We ran PBEsol on r²SCAN geometries on manganese interstitial migration in HfN (Fm-3m) and found that its magnetic moment of Mn (at the transition state) is 0.51 μB. When the solute Mn on the (110) surface of Mo (Im-3m) (unreconstructed, with the step along [1-11], on the vicinal (5 4 -1) surface with terraces 11.5 Å wide, one Mn per 8.1 Å of step, with Mn attached to the step as an adatom) is calculated with r²SCAN+rVV10 on rescaled PBEsol geometries (remark: relaxed with another moment than this method's), the magnetic moment of Mn is 4.0 μB. We ran RPBE on r²SCAN geometries on manganese diffusion by exchange with a vacancy in Ta$_2$N (P-31m) (substituting for Ta, as a complex with a vacant Ta site) and found that its magnetic moment of Mn (at the transition state) is 1.98 μB. We ran r2SCAN meta-GGA on Mn_Zn at the (111) intrinsic stacking fault in ZnS (F-43m) (q = 0) and found that its magnetic moment of Mn (on the site nearest the fault plane) is 4.45 μB and its magnetic moment of Mn (far from the fault) is 4.44 μB. We ran optB86b-vdW on r²SCAN geometries on Mn migration by the interstitial mechanism in TaSi2 (P6222) and found that its magnetic moment of Mn (at the transition state) is 0.0 μB. We ran r2SCAN meta-GGA on manganese interstitial migration in Ti$_2$N (P4$_2$/mnm) and found that its magnetic moment of Mn (in the lowest state) is 0.93 μB, its relaxation volume (in the lowest state) is 9.9 Å³, its shortest Mn-Ti distance (in the lowest state) is 2.05 Å and its shortest Mn-N distance (in the lowest state) is 2.10 Å. We ran r2SCAN meta-GGA on manganese on the titanium sublattice at the γ$_{us}$ configuration for (110) slip by 1/2[1-10] in TiN (Fm-3m) and found that its magnetic moment of Mn (on the site nearest the fault plane) is 3.63 μB and its magnetic moment of Mn (far from the fault) is 3.86 μB. When interstitial N paired with Mn substituting for Al in Al (Fm-3m) (supercell of 108 sites, pair distance 3.43 Å, 2 shared host neighbours, N with 4 neighbouring Al) is calculated with r2SCAN meta-GGA, the magnetic moment of Mn is 3.31 μB and the magnetic moment of N is 0.00 μB. When Mn migration by the interstitial mechanism in TiSi2 (Fddd) (axes a < b < c) is calculated with RPBE on r²SCAN geometries, the magnetic moment of Mn (at the transition state) is 1.07 μB. When Mn on Cu's site at the intrinsic stacking fault on (111) in Cu (Fm-3m) is calculated with r2SCAN meta-GGA, the magnetic moment of Mn (on the site nearest the fault plane) is 3.88 μB and the magnetic moment of Mn (far from the fault) is 3.86 μB. When manganese on an aluminum site at an antiphase domain boundary lying on (110) in AlAs (F-43m) (laterally displaced from the ideal structure, net charge -1 e (e > 0)) is calculated with r2SCAN meta-GGA, the magnetic moment of Mn (on the site nearest the fault plane) is 4.34 μB and the magnetic moment of Mn (far from the fault) is 4.39 μB. When manganese diffusion by exchange with a vacancy in WC (P-6m2) (substituting for W, as a complex with a vacant W site) is calculated with PBEsol on r²SCAN geometries, the magnetic moment of Mn (in the lowest state) is 0.59 μB.